First-principles data

r²SCAN+rVV10 gives C<sub>34</sub>H<sub>22</sub>N<sub>6</sub>O<sub>14</sub>Zn<sub>4</sub> (space group P-1) a m*<sub>DOS</sub> (electrons) of 8.8 m₀, an effective density of states at the conduction band edge at room temperature of 6.6e+20 per cm³, a gap to the next-higher conduction band of 0.41 eV, a hole effective mass of 17 m₀, a hole density-of-states effective mass of 9.4 m₀ and an effective valence band density of states (300 K) of 7.2e+20 per cm³. r²SCAN+rVV10 gives C<sub>6</sub>H<sub>5</sub>N<sub>3</sub> (space group P2<sub>1</sub>/m) a C<sub>46</sub> of -3.7 GPa. r2SCAN predicts that ScPd<sub>3</sub>Sn<sub>2</sub> (space group Cmmm) has a density of electronic states at ε<sub>F</sub> of 0.40 per eV per atom. r²SCAN+rVV10 predicts that KTlSnTe<sub>2</sub> (space group C2/m) has an atomic volume of 37.5 A^3/atom. r2SCAN gives Lu<sub>2</sub>(CN<sub>2</sub>)<sub>3</sub> (space group R32) an average net Bader charge per Lu atom of 2.19 e, an average net Bader charge per C atom of 1.84 e and an average net Bader charge per N atom of -1.65 e. r²SCAN+rVV10 predicts that C13H12S2 (space group P21212) has an E<sub>f</sub> of 0.01 eV/atom. r2SCAN gives CaLaZnGe (space group F-43m) a perceptual lightness L* of 77, a CIELAB a* (+ red, − green) of -4, a CIELAB b* of -12 and a C* (CIELAB color) of 12. r²SCAN+U predicts that BaDyCo<sub>4</sub>O<sub>7</sub> (space group Cmc2<sub>1</sub>) has an average net Bader charge per Ba atom of 1.60 e, an average net Bader charge per Dy atom of 2.21 e, an average net Bader charge per Co atom of 1.36 e and an average net Bader charge per O atom of -1.32 e.